Computed values

[r2SCAN] Nb3W2Mo4 (I4/mmm): density = 11.60 g/cm³, formation energy with respect to competing phases = 10 meV per atom, E_coh = 6.52 eV atom⁻¹, DOS at the Fermi level = 0.50 per eV per atom
[r2SCAN] K2Pt(IO3)6 (#148): density = 5.28 g/cm³, formation energy with respect to competing phases = -27 meV per atom, E_coh = 3.04 eV atom⁻¹
[r2SCAN] YAlTeO6 (P312): density = 5.28 g/cm³, formation energy with respect to competing phases = -11 meV per atom, E_coh = 5.60 eV atom⁻¹
[r2SCAN] Sc8OsAg2 (#12): density = 5.38 g/cm³, formation energy with respect to competing phases = -12 meV per atom, E_coh = 4.43 eV atom⁻¹, DOS at the Fermi level = 0.29 per eV per atom
[PBEsol] mercury pyroantimonate pyrochlore: density = 8.92 g/cm³, formation energy with respect to competing phases = -40 meV per atom, DOS at the Fermi level = 0.02 per eV per atom
[r²SCAN+rVV10] C4O2S4 (P21/c): density = 2.11 g/cm³, formation energy with respect to competing phases = 269 meV per atom, E_coh = 5.03 eV atom⁻¹
[r2SCAN] KAg5Cd7 (#44): density = 8.22 g/cm³, formation energy with respect to competing phases = 21 meV per atom, E_coh = 1.81 eV atom⁻¹, DOS at the Fermi level = 0.38 per eV per atom
[r2SCAN] Ti3Mo2Tc3 (#71): density = 8.69 g/cm³, formation energy with respect to competing phases = -15 meV per atom, E_coh = 5.97 eV atom⁻¹, DOS at the Fermi level = 0.54 per eV per atom
[r2SCAN] AcNbO4 (#88): density = 6.94 g/cm³, formation energy with respect to competing phases = -104 meV per atom, E_coh = 6.96 eV atom⁻¹
[PBEsol] Zn2AuAlS4 (#121): density = 5.06 g/cm³, formation energy with respect to competing phases = 76 meV per atom
[r²SCAN+rVV10] Hf3TaAl2C2 (P3m1): density = 10.46 g/cm³, formation energy with respect to competing phases = 42 meV per atom, E_coh = 7.15 eV atom⁻¹, DOS at the Fermi level = 0.31 per eV per atom
[r²SCAN+rVV10] rock salt yttrium monosulphide (#225), nonmagnetic calculation: density = 4.81 g/cm³, E_coh = 6.02 eV atom⁻¹, DOS at the Fermi level = 0.442 per eV per atom [measured: YS (Fm-3m): density = 4.95 g/cm³]
[r2SCAN] Zr2Al3 (#65): density = 4.73 g/cm³, E_coh = 4.94 eV atom⁻¹, DOS at the Fermi level = 0.505 per eV per atom [measured: Zr2Al3 (Fdd2): density = 4.7 g/cm³ (X-ray density)]
[r²SCAN+rVV10] orthorhombic calcium hafnium oxide (#62): density = 7.03 g/cm³, formation energy with respect to competing phases = -38 meV per atom, E_coh = 7.20 eV atom⁻¹
[r²SCAN+rVV10] MgGe2Te4 (#166), nonmagnetic calculation: density = 5.88 g/cm³, E_coh = 3.09 eV atom⁻¹, DOS at the Fermi level = 0.349 per eV per atom
[r2SCAN] Dy-123 (Dy-123): density = 7.16 g/cm³, formation energy with respect to competing phases = 9 meV per atom, DOS at the Fermi level = 0.19 per eV per atom